Formula & Case & Method & Remark & I_IR per cell (E ⊥ surface) [km/mol] \\
\hline
amorphous SiO2 surface carrying 4.1 × 10¹⁴ OH/cm² & band of the rock of CH3 bonded to Si (mixed with the antisymmetric Si-C stretch of CH3 bonded to Si; the 2nd highest in wavenumber of 3 such; 2 modes per cell) at the reacting site after the step O-H* + SiMe3Cl → O-SiMe3* + HCl, lateral cell size 1.5 nm² & GGA-PBEsol & not checked against measurements; one small patch, and a learned potential made the glass; the product may have lower forms & 8.6 \\
OH-terminated Si(111) (one OH per surface Si atom) & band of the O-H stretch of OH bonded to Si (9 modes per cell), lateral cell size 1.2 nm² & GGA-PBEsol & not checked against measurements; an idealized termination & 130 \\